Calculated properties

C14H16Cl2N2O6 (P-1), at 8 GPa
functional: r2SCAN+D3(BJ)-ATM
electron effective mass m*: 3.96 m_0